First-principles data

We ran DFT-HSE06 on monoclinic IrSnTe (P2_1/c, no. 14) (-4.5% (001) biaxial strain) and found that its computed lowest direct bandgap is 1.007 eV. When wurtsalt ZnZrN2 (+3% (0001) biaxial strain) is calculated with HSEsol, the computed lowest direct bandgap is 3.507 eV. When tetragonal Ba3Bi2O5Se (P4/mmm, no. 123) (in the unit cell of Ba3In2O5Se) is calculated with LAK, the computed lowest direct bandgap is 1.875 eV. When Mg2SSe (I-42d) is calculated with DD-RSH-CAM, the computed lowest direct bandgap is 4.680 eV. We ran DD-PBE0+SOC on orthorhombic LaLu3Se4F4 (Imm2, no. 44) (in the unit cell of LaLu3S4F4) and found that its computed lowest direct bandgap is 2.522 eV. When monoclinic SnCl3 (C2/m, no. 12) is calculated with HSE06+D3, the computed lowest direct bandgap is 3.954 eV. When rhombohedral LiK2BiCl6 (R3, no. 146) is calculated with DFT (LDA), the computed lowest direct bandgap is 3.779 eV. We ran GLLB-SC on TlSbF6 (R-3m) and found that its computed lowest direct bandgap is 6.846 eV.